Calculated properties

Crystal, Space group, Case, Functional, Remark, Specific surface energy [J m⁻²]
tetragonal CeRu₂P₂, No. 139, "(100) slab, film 6.0 angstroms in thickness", r2SCAN meta-GGA, doubtful: the cell's symmetry or starting geometry may have kept it from a lower structure, 1.85
Hf2PdCu, P4/mmm, "(110) surface, 4.6 Å film", HISS, doubtful: it includes the strain energy of another functional's geometry, 1.85
monoclinic BaTiO₃ (barium metatitanate), No. 12, "(001) slab, film 18.1 angstroms in thickness", GAM, doubtful: it includes the strain energy of another functional's geometry, 0.61
NbW6Mo5, Immm, "(001) surface, 13.4 Å film", PET-OMAD-S (machine-learned potential), -, 3.27
rhombohedral Ti₃W₃Al₂, No. 155, "(101̄0) slab, film 4.1 angstroms in thickness", r2SCAN+SOC, doubtful: it includes the strain energy of another functional's geometry, 2.29
HfWO4, I41md, "(110) surface, 9.6 Å film", DFT (PBEsol), -, 1.33
tetragonal Ba₃LaO₄, No. 139, "(100) slab, film 8.0 angstroms in thickness", HSE06 hybrid DFT, doubtful: it includes the strain energy of another functional's geometry, 0.35
ScZr2N3, P-3m1, "(10-10) surface, 11.1 Å film", r2SCAN+SOC, doubtful: it includes the strain energy of another functional's geometry, 3.13
RhAs2, P21/c, "(001) surface, 8.4 Å film", MS2, doubtful: it includes the strain energy of another functional's geometry, 1.26
orthorhombic In₃Al₂PAs₄, No. 44, "(100) slab, film 8.3 angstroms in thickness", r2SCAN meta-GGA, -, 0.68
hexagonal MgGa, No. 187, "(112̄0) slab, film 9.5 angstroms in thickness", HSE12, doubtful: it includes the strain energy of another functional's geometry, 0.70
monoclinic Zr₄PtZn, No. 12, "(100) slab, film 21.7 angstroms in thickness", r2SCAN meta-GGA, doubtful: it includes the strain energy of another functional's geometry, 2.16
ZrRu2Si2, I4/mmm, "(100) surface, 4.1 Å film", DFT (PBEsol), -, 2.51
monoclinic TlHfS₂F, No. 11, "(010) slab, film 7.3 angstroms in thickness", HSE12, doubtful: it includes the strain energy of another functional's geometry, 0.41
orthorhombic Sr₂Pd₂Ga, No. 71, "(100) slab, film 8.6 angstroms in thickness", r2SCAN+rVV10, doubtful: it includes the strain energy of another functional's geometry, 0.95
monoclinic In₂AlF₆, No. 12, "(010) slab, film 10.8 angstroms in thickness", SevenNet-l3i5 (machine-learned potential), -, 0.12